We ran RPA@PBEsol on tetragonal Mn2AlZn [P4/mmm] (remark: doubtful: it includes the strain energy of another functional's geometry) and found that its enthalpy of mixing ΔH_mix from the P4/mmm end members MnAl and MnZn is -3.407 meV/atom.